Calculated properties

cobalt(II) selenide (CoSe) (P-3m1) by PBE -> density of states within about 0.4 eV of the Fermi level 0.911 states/eV per atom
orthorhombic platinum silicide (Pnma), (001) surface plane, slab thickness = 11.8 Å by LDA -> density of states within about 0.2 eV of the Fermi level 0.326 states/eV per atom
K3Sb (P63/mmc), (0001) surface, 21.4 Å film by PBEsol -> ionization potential 2.38 eV [lab value: K3Sb (phase not stated): ionisation energy 2.6 eV (film, photoelectric threshold energy, photoemission threshold)]
Zn2SeTe (R3m), (11-20) surface plane, slab thickness = 8.4 Å by PBE -> mean distance to the nearest neighbour 2.488 Å, distance between the film's outermost nuclei 7.069 Å, shortest distance between two atoms 2.422 Å